1. the aqueous cleavage of the Ge-Se bond of GeH2(OH)-SeGeH3 (a cluster model of GeSe) by OH⁻, 3 further explicit waters, etchant at 1 mol/L, direct path with no adduct: ωB97M-V/SMD//B3LYP-D4 (remark: this method missed its lab check) ΔE_elec of the reactant complex vs. separated reactants -59.2 kJ/mol, transition-state electronic energy relative to separated reactants, Ge-O bond making, Ge-Se scission and H transfer -23.1 kJ/mol, electronic energy of the post-reactive complex measured from the reactants at infinite separation -96.1 kJ/mol
2. step cyclo[C(CH3)(SiCl3)CHCHCHCH]* → (C5H4CH3)* + SiCl3* on Si-terminated HfSi(210) (axes b < c < a): RPBE//rev-vdW-DF2 (remark: not checked against measurements) reaction energy at infinite separation of the adsorbed species -2.06 eV
3. ZrSi2 in Cmcm, #63, Ni dopant on a Zr site (NiZr), rich limits from the elemental reference phases or the onset of spontaneous vacancy formation, neglecting secondary compound phases: RPBE on r2SCAN geometries (remark: not checked against measurements) dissolution energy of Ni from bulk Ni (Zr-rich) 2.39 eV, dissolution energy of Ni from bulk Ni (Si-rich) 0.73 eV
4. additional Br atom in a-Ta36Si14N50, mean of the supercells, without zero-point correction: PBEsol on rescaled r2SCAN geometries (remark: not checked against measurements; one hop may have a higher saddle; an unconverged hop may be higher; leaves out a cell with no converged saddle; for H in metallic glasses such barriers are mostly above the measured ones; a learned potential made the glass) energy barrier to permeation per permeating atom measured from gas-phase Br2 3.33 eV
5. Mg3CdTe4 in P-43m, #215, Nb dopant on a Cd site (NbCd), ordered alloy: HSE06 minimum stable charge q_min 0.00 e
6. hydroxylated monoclinic ZrO2(001), with 7.5 bridging OH per nm², band of the bend of OH bonded to two Zr (mixed with the antisymmetric Zr-O stretch of OH bonded to two Zr; symmetric Zr-O stretch of OH bonded to two Zr; the 4th highest in wavenumber of 4 such; 5 modes per cell), 1.1 nm² cell: HSE06-D3(BJ) (remark: not checked against measurements; less sure, as it couples to atoms that were held) out-of-plane IR intensity per cell 13 km/mol
7. amorphous InGaO_x (In/Ga = 1/1), O atom (neighbours Ga at 1.82 Å (which has 4 O), Ga at 2.08 Å (4 O), In at 2.15 Å (6 O), In at 2.27 Å (6 O); 2.36 Å from the defect) at an O vacancy (charge 0; the missing O was bonded to 1 In and 2 Ga; nearest metals In at 1.5 Å, Ga at 1.8 Å, Ga at 2.5 Å, Ga at 3.0 Å and Ga at 3.6 Å), broadening width 1 eV, energies corrected to reproduce the experimental peak in ZnO: LAK with a full core hole on r2SCAN geometries (remark: not checked against measurements; a learned potential made the glass) X-ray absorption cross-section σ at O K-edge peak 1 of 4 1.11 Mb, O K-edge XAS peak cross-section (peak 2 of 4) 0.53 Mb, photoabsorption cross-section σ at the 3rd of 4 O K-edge peaks 0.56 Mb, O K-edge NEXAFS peak height (absolute cross section, 4th of 4 peaks) 0.45 Mb
8. Nb in Im-3m, #229, Pt solute substituting for Nb at the edge dislocation with Burgers vector 1/2⟨111⟩, dislocation with b = 1/2⟨111⟩ lying along ⟨112⟩ in the (110) slip plane, defect–image distance 8.0 Å along the line: GGA-PBEsol (remark: the same calculation in r2SCAN missed its lab check in other metals) defect–dislocation binding energy, positive for attraction 0.06 eV
9. SiHCl3(ads) → SiCl3(ads) + H(ads) on Si-terminated NbSi2(10-12), N(CH3)2-precovered at 3.9 nm⁻², 1.53 nm² of surface per periodic cell: rev-vdW-DF2 (remark: this method missed its lab check on clean surfaces' barriers; the surface itself rearranges; the barrier may be too low, as DFT didn't follow the whole path) activation barrier relative to the adsorbed reactant 0.89 eV, transition-state energy relative to the gas-phase reactant 0.49 eV
10. the reaction Si2Cl6* → SiCl2SiCl3* + Cl* on Si-terminated IrSi(011) (axes b < a < c) precovered with 7.6 Cl per nm², 1.57 nm² cell: r2SCAN+rVV10//rev-vdW-DF2 (remark: the same calculation in rev-vdW-DF2 missed its lab check on clean surfaces' barriers; the layer rearranges into a higher form than its reference, and a lower one may exist) activation barrier relative to the adsorbed reactant 2.46 eV, transition-state energy relative to the gas-phase reactant 2.02 eV, transition-state energy relative to that on the clean surface, both referenced to the gas phase 1.94 eV
11. C-type Y2O3, Zn dopant on an Y site (ZnY), at the Y site with 6 O neighbors (average distance 2.28 Å), spin moment 0 μB in the -1 charge state and 1 μB in the -2 charge state: HSE06 (remark: it has rearranged away from the named sites; one charge is never the lowest (negative U); one vibration describes it poorly; from an extrapolated curve; such barriers missed their lab check, and real ones can be far lower) classical thermal barrier for electron capture from the 1D configuration-coordinate model, starting charge state -1 0.37 eV, electron capture barrier from Marcus theory (initial charge state -1) 0.36 eV
12. bare wurtzite ZnO(10-10), ordered monolayer of the thiol C11H24OS (R-SH → RS* + H*, R = 11-hydroxyundecyl, H* on a surface anion), 3.98 molecules per nm², 2 per cell: rev-vdW-DF2 (remark: this kind of calculation missed its lab check; such tilts were far too large) average angle between the molecular tails and the surface normal 47 °
13. amorphous In-Ga-Zn oxide (In:Ga:Zn = 2:3:1), In atom (bonded to 5 O; to 6 O without the defect; 2.55 Å from the defect) at an O vacancy holding two H (charge +2; as one H on metal and a hydroxyl; the missing O was bonded to 2 In and 1 Ga; nearest metals Ga at 1.8 Å, In at 2.1 Å, In at 2.5 Å, Ga at 2.9 Å and Zn at 3.1 Å): HSE06 on r2SCAN geometries (remark: such values missed their lab check, which had only other elements; a learned potential made the glass) ¹¹⁵In quadrupolar coupling constant C_Q 264 MHz
14. dissociation of adsorbed CoCl2 into adsorbed CoCl and Cl on Co/Si-terminated CoSi(100) at a preadsorbed Si coverage of 13.7 nm⁻², 1.17 nm² of surface per periodic cell: rev-vdW-DF2 (remark: this method puts whole depositions too far uphill; it may split as it lands; the surface itself rearranges; the layer rearranges into a higher form than its reference, and a lower one may exist) reaction energy at infinite separation of the adsorbed species -0.84 eV
15. the aqueous cleavage of the Si-O bond of Si(C(CH3)3)(CH3)2-OSiH3 (a cluster model of a silylated oxide or low-k film) by HF2⁻, 3 further explicit waters, etchant at 1 mol/L, direct path with no adduct: ωB97M-V/SMD//B3LYP-D4 (remark: this method missed its lab check; the change with temperature is unreliable) activation free energy at 80 °C (largest rise from the reactants or any earlier minimum) 106.1 kJ/mol, log10(k_Eyring/s⁻¹) per bond at 80 °C with 1 mol/L etchant -2.8
16. clean Ru(0001) surface, band of the antisymmetric C-H stretch of CH3 bonded to N (10 modes per cell) at the reacting site after the step Ti(NMe2)4 → Ti(NMe2)3* + NMe2*, cell covering 1.0 square nanometres: r2SCAN+rVV10 (remark: the product may have lower forms) mean length of the bonds involved in the stretch 1.101 Å, Cartesian interatomic force constant along the bond 27.6 eV/Å²
17. Si4O5N2 glass, reaction Si-N + H2 → Si-H + H-N of one molecule with one Si-N bond, d(Si–N) = 1.84 Å, bond selected for a low-lying TS and product, attacked Si bonded to 3 O + 1 N, leaving N 3-fold coordinated by Si, angles 110°, 142° to the bond: r2SCAN+rVV10 (remark: barely checked against measurements; a learned potential made the glass; probably about 0.2 eV too low, to judge by coupled cluster on molecules) transition-state energy relative to the gas-phase molecule and pristine glass 1.23 eV, ΔE‡ relative to the molecule's lowest minimum beside the bond 0.92 eV
18. third transition state in the aqueous cleavage of the Ge-Ge bond of Ge(OH)F2-GeH3 (a cluster model of germanium) by water, 3 further explicit waters, in pure water, associative path; at this point: H transfer: ωB97M-V/SMD//B3LYP-D4 IAO partial charge of the central Ge 1.94 e, IAO charge on the leaving Ge -0.17 e
19. a-In–Ga–Zn–O with cation ratio In:Ga:Zn = 1:3:2, O atom (bonded to 1 In, 1 Ga and 2 Zn; 2.51 Å from the defect) at an O vacancy (charge +2; the missing O was bonded to 2 Ga and 1 Zn; nearest metals Ga at 1.9 Å, Zn at 2.1 Å, Ga at 2.6 Å, Ga at 3.2 Å and Zn at 3.3 Å): HSE06 on r2SCAN geometries (remark: such values missed their lab check; a learned potential made the glass) ¹⁷O C_Q -2.34 MHz
20. α-cristobalite SiO2(101) surface with a single-silanol density of 4.9 nm⁻², reaction O-H* + Co(iPr-amd)2 → O-Co(iPr-amd)* + HiPr-amd (first ligand exchange; iPr-amd = N,N'-diisopropylacetamidinato), cell cross-section 1.63 nm² parallel to the surface: RPBE//r2SCAN+rVV10 (remark: not checked against measurements) reaction energy from separated reactants to separated products 0.38 eV, E(adsorbed products) − E(separated reactants), before desorption 0.61 eV, energy cost of desorbing the gaseous product from the surface -0.23 eV
21. Bi atom occupying an W site in amorphous W39Si23N38, sample mean, one value per site: r²SCAN (remark: not checked against measurements; a learned potential made the glass) substitution energy with bulk Bi and bulk W as reference states 2.80 eV
22. C in Fd-3m, #227, Be–O complex (BeC–OC), net magnetization 0 μB (q = 0), 1 μB (q = -1): HISS (remark: such values missed their lab check) PL band width W(0 K) for hole capture by the -1 state 0.34 eV
23. HfZrO4 in Pc, #7, F–Y complex (FO–YZr), polar orthorhombic phase, Hf and Zr in alternate (001) planes, charge -1, spin 1/2, on the O site with 1 Hf and 2 Zr at a mean 2.11 Å, about C1 symmetry, nucleus: Y with 7 O at 2.14 to 3.05 Å and 1 F at 2.34 Å, part of the defect, 4.01 Å from the atom with the most spin: r2SCAN on HSE06 geometries (remark: this charge is never the stable one) Voronoi atomic spin population ρ 0.001 electrons
24. GeSe2 glass, reaction Ge-Se + HBr → Ge-Br + H-Se of one molecule with one Ge-Se bond, for one representative 2.65 Å Ge–Se bond, attacked Ge coordinated by 3 Se, leaving Se by 3 Ge, at 97° and 105° to the breaking bond: r2SCAN+rVV10 (remark: a learned potential made the glass) zero-point correction ΔE_ZPE for the intact molecule adjacent to the bond before reaction (vs. isolated molecule and pristine glass) 0.04 eV
25. Si0.5Ge0.5(100) with Si–OH and Ge–H on every dimer, alternating sides along the dimer row, surface O atom (bonded to H and Si, and to Hf of the adsorbate; level with the adsorbate-free surface's top heavy atom) beside intact adsorbed HfCl4, coverage = 0.82/nm2: r2SCAN ΔSCF on r2SCAN+rVV10 geometries (remark: its lab check passed, but had no case like this; one random arrangement of the alloy) binding energy E_b of the oxygen 1s level with respect to the vacuum level of the surface without adsorbates (calibrated to one measured line) 537.63 eV
26. freestanding (111)-oriented monoclinic ZrO2 (P21/c) thin film with a thickness of 6 cation layers, clean surfaces, 1 substitutional La_Zr and 1 H interstitial in a 49 Å² lateral cell, dopants in the outermost cation layer: PBEsol on r2SCAN+rVV10 geometries (remark: not checked against measurements) doping reaction energy (reactants: H2O and hexagonal La2O3, by-product: monoclinic ZrO2) -1.704 eV per La, change in vacuum-level discontinuity on dopant incorporation (surface near the dopants minus remote surface) -0.95 eV
27. wurtzite GaN in P6_3mc, #186, Be–In complex (BeGa–InGa), charge 0, spin 1/2, about C1 symmetry, nucleus: N with 3 Ga at 1.94 Å, with the most spin: PBEsol on HSE06 geometries isotropic part of the nitrogen-14 hyperfine tensor 18.0 MHz, ¹⁴N dipolar HFCC A_dip (A∥ = A_iso + 2A_dip) 25.0 MHz, ¹⁴N NQCC 2.39 MHz, Voronoi atomic spin population ρ 0.548 electrons
28. CH2 on N's site in free-standing monolayer h-BN: HSE06 (remark: the same atoms are lower as another defect; the conduction band edge is a weakly bound state; such values missed their lab check) charge-state transition level (+/0) under the CBM 3.09 eV, charge-state transition level (0/-) under the CBM 2.98 eV
29. (2×1)-reconstructed Si(100) carrying one H on every dimer atom, etch step (*Si)2(*SiH)SiF + F(g) → (*Si)(*SiH)SiF2 + *Si• (F• breaking the Si-Si back bond), simulation cell with a 1.18 nm² cross-section parallel to the surface: r2SCAN+rVV10 (remark: not checked against measurements) E(product) − E(separated reactants) -3.75 eV
30. InGaZnO4 in P2/m, Os on Ga's site, Ga and Zn ordered in rows, charge 0, spin 3/2, about Cs symmetry, nucleus: Zn with 4 O at 1.96 to 2.01 Å, 3.54 Å from the atom with the most spin, mean of 2 alike: DD-PBE0 on HSE06 geometries (remark: the sign means little, as η is near 1) ⁶⁷Zn quadrupolar coupling constant C_Q 6.47 MHz
31. gas-phase oxidative addition Cu(hfac) + HI → CuH(hfac)I, hfac: hexafluoroacetylacetonate: r2SCAN-D4//ωB97X-D3(BJ) (remark: the same calculation in ωB97M-V missed its lab check on transition metals' reaction enthalpies; a species has a lower, rearranged form; a species is a high-lying triplet, not what would really form) molar reaction enthalpy Δ_rH at T = 298 K 55.4 kJ/mol
32. AlH(N(CH3)3) adsorbed on Al/Cu-terminated η2-CuAl(001) (axes b < c < a): RPBE//rev-vdW-DF2 (remark: the same calculation in rev-vdW-DF2 missed its lab check) formation energy relative to Al(s), CH4(g), NH3(g) and H2(g) 2.66 eV